r2SCAN+rVV10 gives a vacuum-separated Hf$_{0.5}$Zr$_{0.5}$O$_{2}$ (110) slab containing 8 cation planes and constructed from the non-centrosymmetric orthorhombic structure (space group Pca2_1) (polarization along c, alternating Hf/Zr cation planes, 37 Å² surface cell with 3 O added per face in a peroxo configuration) (remark: not checked against measurements) a cation layer 1–2 spacing (numbering from the higher-E$_{vac}$ side) of 1.669 Å, a cation layer 2–3 spacing (numbering from the higher-E$_{vac}$ side) of 2.014 Å, a cation layer 3–4 spacing (numbering from the higher-E$_{vac}$ side) of 1.611 Å, a cation layer 4–5 spacing (numbering from the higher-E$_{vac}$ side) of 2.038 Å, a cation layer 5–6 spacing (numbering from the higher-E$_{vac}$ side) of 1.601 Å and a cation layer 6–7 spacing (numbering from the higher-E$_{vac}$ side) of 2.015 Å.